Calculated properties

EuMn4Al8 (space group I4/mmm) was studied in r²SCAN, where its mass density equals 4.70 g/cm^3, its decomposition energy (negative if stable) equals 11 meV per atom, its cohesive energy equals 3.69 eV atom⁻¹ and its total density of states (TDOS) at EF equals 0.50 per eV per atom.
IrAsTe (space group Pmn21) was studied in r²SCAN+D4, where its E_form equals -0.49 eV atom⁻¹.
Within r²SCANh, AcAsO6Ra2 (space group Fm-3m) is found to have an E_form of -2.65 eV atom⁻¹.
B6Mg4O5Ti4 (space group R-3m) was studied in GGA-PBE, where its volume equals 9.2 Å³/atom.